Computed values

Q: What does r2SCAN meta-GGA give for BeAl2SiN4 (I-42m) (remark: signs depend on the cell's orientation)?
A: The piezoelectric matrix element d14 (strain-charge form) is -1.0 pC/N and the piezoelectric matrix element d36 (strain-charge form) is -0.8 pC/N.

Q: What does r²SCAN and PBEsol+U give for tetragonal Cu₂InO₄ (I4₁/a)?
A: The electronic contribution to the dielectric constant is 11.0, the ε_ion is 6.36, the index of refraction (n) is 3.32, the optical birefringence is 0.766, the below-bandgap Fresnel reflectance is 0.288 and the electronic polarizability is 13.3 Å³ per formula unit.

Task: estimate the r²SCAN+rVV10 result for cubic Mg₃CdSe₄ (P4̄3m) (at a temperature of 300 K).
Answer: cubic anharmonic force as a percentage of the harmonic force at classical thermal displacements 22, percentage contribution of four-phonon processes to the scattering of heat-carrying phonons 17 and percentage contribution of tunneling to thermal conductivity 1

Task: estimate the HSE06+SOC result for holes in quartz-type boron arsenate (P3₁21) (remark: The holes are so heavy that they may hop rather than move in bands, which the calculation assumes).
Answer: S (900 K, doping 1e+18 cm⁻³) 884 μV K⁻¹, S (900 K, doping 1e+19 cm⁻³) 686 μV K⁻¹, S (900 K, doping 1e+20 cm⁻³) 487 μV K⁻¹ and S (900 K, doping 1e+21 cm⁻³) 288 μV K⁻¹

Q: What does r²SCAN+rVV10 give for orthorhombic Hg₄SeS₃ (Pmn2₁)?
A: The lattice vibrational free energy at 50 K is 21 meV per atom, the lattice vibrational free energy at 100 K is 11 meV per atom, the lattice vibrational free energy at 200 K is -21 meV per atom, the lattice vibrational free energy at 298 K is -65 meV per atom, the lattice vibrational free energy at 600 K is -242 meV per atom and the lattice vibrational free energy at 1000 K is -537 meV per atom.

Q: What does r2SCAN meta-GGA give for triclinic GdRuO₄ (P1̄)?
A: The root mean square displacement (RMSD) of Gd along the crystallographic a axis at 298 K is 0.065 Å, the b-axis RMS displacement of Gd at 298 K is 0.064 Å, the r.m.s. amplitude of thermal vibration of Gd along the c-axis at T = 298 K is 0.079 Å, the root mean square displacement (RMSD) of Ru along the crystallographic a axis at 298 K is 0.055 Å, the b-axis RMS displacement of Ru at 298 K is 0.055 Å and the r.m.s. amplitude of thermal vibration of Ru along the c-axis at T = 298 K is 0.058 Å.

Task: estimate the HSE06 hybrid DFT result for Ca2(CN2)F2 (P-3m1).
Answer: electronic contribution to the dielectric constant 2.56, index of refraction (n) 1.60, optical birefringence 0.193, below-bandgap Fresnel reflectance 0.053 and electronic polarizability 8.06 Å³ per formula unit

Task: estimate the HSE06 hybrid DFT result for monoclinic YAg₂BiS₄ (P2/m).
Answer: electronic contribution to the dielectric constant 9.38, index of refraction (n) 3.06, optical birefringence 0.313, below-bandgap Fresnel reflectance 0.258 and electronic polarizability 30.8 Å³ per formula unit